DFT results

Ge on the Al site at the (101)[010] symmetric tilt grain boundary in θ-CuAl2, one solute per 0.92 nm² of GB, occupying the most loosely packed Al site by r2SCAN (remark: not checked against measurements; a lower structure of the clean boundary exists) → energy change on moving the solute from a substitutional site in bulk CuAl2 to the segregation site 0.05 eV